Calculated properties

Compound & Symmetry & Method & Remark & Energy of mixing from Mn3AlC and Mn3GaC in the Pm-3m structure [meV/atom] \\
\hline
Mn$_6$AlGaC$_2$ & #225 & AM05 & doubtful: it includes the strain energy of another functional's geometry & 0.094 \\